DFT results

* EtCpH(ads) on Rh(111), EtCpH: 1-ethylcyclopentadiene: rev-vdW-DF2 ΔZPE_ads -0.04 eV, net adsorbate charge (Bader partitioning of the electron density) -0.11 e, adsorption-induced work function change at a coverage of one adsorbate per 1.01 nm² -1.10 eV, maximum harmonic vibrational wavenumber of the adsorbate 3035 cm^-1
* AlF3 adsorbed on the Mo (321) facet: rev-vdW-DF2 ΔZPE_ads 0.01 eV, net adsorbate charge (Bader partitioning of the electron density) -0.57 e, adsorption-induced work function change at a coverage of one adsorbate per 1.11 nm² 0.57 eV, maximum harmonic vibrational wavenumber of the adsorbate 766 cm^-1
* CH3CH(CH3)OH adsorbed on the Ru (0001) facet: rev-vdW-DF2 ΔZPE_ads 0.01 eV, net adsorbate charge (Bader partitioning of the electron density) 0.02 e, adsorption-induced work function change at a coverage of one adsorbate per 1.02 nm² -0.97 eV, maximum harmonic vibrational wavenumber of the adsorbate 3486 cm^-1
* SiCl4 on Si-terminated tetragonal MoSi2(112): rev-vdW-DF2 ΔZPE_ads 0.02 eV, net adsorbate charge (Bader partitioning of the electron density) -0.04 e, adsorption-induced work function change at a coverage of one adsorbate per 1.24 nm² -0.09 eV, maximum harmonic vibrational wavenumber of the adsorbate 594 cm^-1